Computed values

formula; symmetry; system; functional; result; lab value
W-Mo-Co compound W2MoCo; R-3m, no. 166; -; EAM (force field); compression modulus 169 GPa; -
CaMg2MnSe4 (calcium magnesium manganese selenide); Fmmm, no. 69; -; MN15; maximum atom-resolved spin moment 4.487 μB; -
HfCoSi (hafnium cobalt silicide); Pnma, no. 62; -2.4% isotropic strain within the (001) plane; MS-B86bl; electronic DOS in a window of about ±0.4 eV centered on the Fermi energy 0.655 states/eV per atom; -
Hf-Ir-Cu-Al compound Hf3IrCu2Al3; P-62m, no. 189; at 12 gigapascals; DFT-PBEsol; mean atomic volume 15.2 A^3/atom; -
Li3AgH4Se4; P2; -; DFT (LDA); electron effective mass m* 0.32 m₀; -
wurtzite mercury sulfide; -; -; DFT (r2SCAN); "elastic constant C44 12.26 GPa; Poisson's ratio from the Hill-averaged bulk and shear moduli 0.384; polycrystalline longitudinal elastic wave velocity v_l 3.241 km s⁻¹; shear sound speed (polycrystalline) 1.409 km s⁻¹; θ_D from elastic constants 159.5 K"; "HgS (cinnabar, P3121): longitudinal speed of sound 2.4 km/s, transverse speed of sound 1.27 km/s; HgS (phase not stated): Debye temperature 152 K (calorimetric, extrapolated to 0 K)"
Cd2GeO4 (cadmium orthogermanate); I-42d, no. 122; -; hybrid DFT (HSE06); calculated bandgap 2.70 eV; Cd2GeO4 (amorphous): optical gap 3.4 eV
Co5Ni7; Cmmm; -; DFT (r2SCAN); "polycrystalline longitudinal elastic wave velocity v_l 6.277 km s⁻¹; shear sound speed (polycrystalline) 3.377 km s⁻¹; θ_D from elastic constants 511.3 K"; -
RbLiCuAs; P21/m; +2% biaxial strain in the (001) plane; SevenNet-l3i5 (machine-learned potential); "strain energy 2.421 meV per atom; ⟨σ_∥⟩ (tension positive) 0.734 GPa"; -
CuBi2F8 (copper bismuth fluoride); C2/m, no. 12; -; SevenNet-l3i5 (machine-learned potential); lowest q = 0 optical phonon frequency ν_opt (minus sign if imaginary) -119.9 cm-1; -
Ag3AlGa2S6; P31c; +2.4% uniaxial strain along [11-20]; r²SCAN+rVV10; calculated direct gap E_g,dir 1.606 eV; -
TaVSi (tantalum vanadium silicide); P4/nmm, no. 129; -; DFT (LDA); mean atomic volume 14.0 A^3/atom; -